We ran r²SCAN on S migration by the interstitial mechanism in θ-Al2O3 (C2/m) (path: the lowest for long-range travel along one line, charge -2) (remark: a rival form or path lies close; it may have changed its form; not checked against measurements) and found that its migration barrier Em (ε_biaxial = -2%, (001) plane) is 2.229 eV.